Relaxed structures from a DFT study of Ba on Hf's site next to Ba on Hf's site in HfO2 (P21/c)

They can include metastable forms, forms that only their symmetry keeps from distorting, and reference structures, such as a clean host or a free molecule. Many lattices were held, and may come from another functional. Learned potentials proposed many of the starting structures, and made any amorphous part.

A supercell with the defect (2 Ba, 46 Hf and 96 O atoms, charge -1, net moment 1 μB), relaxed in HSE06:
144
Lattice="-4.2489 10.3633 -5.2169 4.2489 10.3633 5.2169 11.0918 -5.1816 -5.2374" pbc="T T T"
O 5.951 6.41 -8.008
O 6.519 3.657 -7.694
O 6.629 9.005 -7.719
O 7.224 6.32 -7.346
O 8.411 0.749 -7.012
O 3.372 5.989 -7.018
O 8.442 11.203 -6.996
Hf 5.024 10.186 -6.801
Hf 5.106 4.897 -6.728
Ba 9.64 5.418 -6.543
Hf 2.248 7.554 -6.371
Hf 7.26 2.283 -6.309
O 9.016 -1.734 -6.061
O 8.99 3.172 -6.084
O 9.112 8.549 -6.086
O 3.965 8.594 -6.072
O 3.914 3.43 -6.003
Hf 7.23 7.881 -6.047
O -1.248 8.687 -5.964
O 10.805 -3.851 -5.498
O 0.673 6.405 -5.374
O 0.598 11.626 -5.355
O 10.888 11.58 -5.355
O 5.681 1.216 -5.333
O 10.848 1.232 -5.336
O 5.714 6.507 -5.251
O 1.207 9.069 -5.276
O 5.679 11.638 -5.349
O 6.222 3.94 -5.107
O 11.052 6.644 -5.123
O 6.133 9.211 -5.056
O 8.159 6.815 -4.534
O 7.972 1.712 -4.356
O 2.886 6.933 -4.408
O 2.89 12.098 -4.434
O 7.999 12.056 -4.437
O -2.15 12.401 -4.406
Hf 9.797 -2.375 -4.243
Hf 9.733 2.784 -4.192
Hf -0.278 7.848 -4.229
Hf 9.686 13.135 -4.17
Hf 4.604 13.155 -4.166
Hf -0.421 13.273 -4.159
Hf 4.653 2.801 -4.127
Hf 4.558 8.006 -4.1
Hf 9.861 8.011 -4.089
Ba -2.9 10.162 -4.027
Hf 6.846 0.184 -3.721
Hf 11.997 0.227 -3.7
Hf 1.79 5.366 -3.667
Hf 6.837 5.409 -3.697
Hf 12 5.389 -3.717
Hf 1.618 10.58 -3.68
Hf 12.014 10.605 -3.72
Hf 6.882 15.73 -3.705
Hf 6.83 10.627 -3.647
O 8.595 -0.866 -3.468
O 8.586 4.347 -3.499
O 3.525 4.365 -3.45
O 3.475 9.569 -3.454
O -0.539 9.725 -3.547
O 8.529 9.45 -3.449
O 8.541 14.613 -3.39
O 3.489 14.702 -3.438
O 10.372 11.589 -2.784
O 5.29 1.328 -2.727
O 10.398 1.323 -2.748
O 0.169 6.456 -2.718
O 10.385 6.511 -2.692
O 5.289 6.551 -2.699
O 5.29 11.723 -2.722
O 0.329 11.973 -2.724
O 5.329 16.874 -2.749
O 5.807 -1.364 -2.576
O 1.019 8.836 -2.639
O 0.691 3.844 -2.498
O 10.842 3.848 -2.507
O 5.797 3.86 -2.518
O 5.759 9.039 -2.495
O 10.905 9.003 -2.522
O 5.787 14.199 -2.507
O 0.734 14.363 -2.452
O 12.702 6.061 -1.852
O 7.559 0.826 -1.808
O 2.494 6.055 -1.792
O 7.604 6.078 -1.848
O 2.481 11.224 -1.808
O 7.607 11.233 -1.802
O 2.547 16.436 -1.789
O 2.489 0.822 -1.74
Hf 9.318 4.967 -1.557
Hf 9.325 10.132 -1.565
Hf 4.254 15.318 -1.563
Hf 4.251 -0.229 -1.541
Hf -0.895 4.965 -1.537
Hf 4.241 5.011 -1.536
Hf 4.177 10.165 -1.544
Hf -0.865 15.364 -1.524
Hf 1.37 2.403 -1.078
Hf 6.418 2.371 -1.088
Hf 11.491 2.387 -1.109
Hf 11.543 7.536 -1.091
Hf 6.425 7.584 -1.084
Hf 6.434 12.749 -1.073
Hf 1.393 12.787 -1.075
Hf 1.306 17.919 -1.134
Hf 1.296 7.569 -1.025
O 8.14 3.448 -0.856
O 3.122 3.486 -0.908
O 13.078 3.542 -0.805
O 3.054 8.634 -0.801
O 8.154 8.639 -0.824
O 3.113 13.829 -0.824
O -0.013 19.24 -0.176
O 9.986 6.427 -0.123
O 4.877 6.461 -0.097
O 4.905 11.618 -0.138
O 10.411 3.925 0.105
O 0.238 3.966 0.1
O 5.404 3.979 0.087
O 5.363 9.121 0.093
O 10.468 9.093 0.059
O 0.259 14.34 0.134
O 5.4 14.291 0.108
O 0.267 9.064 0.187
O 2.072 6.914 0.834
O 7.186 6.923 0.795
O 12.318 6.878 0.787
O 2.216 12.032 0.796
O 7.175 12.11 0.841
O 2.039 17.445 0.906
Hf 3.804 8.005 1.067
Hf 8.912 7.978 1.052
Hf 3.832 13.156 1.083
Hf 6.02 5.418 1.533
Hf 6.014 10.569 1.524
O 2.68 4.435 1.791
O 2.622 9.484 1.805
O 7.746 9.488 1.805
O 2.647 14.702 1.762
O 4.446 6.561 2.505
O 4.487 11.689 2.451
O 4.966 9.04 2.658
Hf 3.318 10.158 3.654
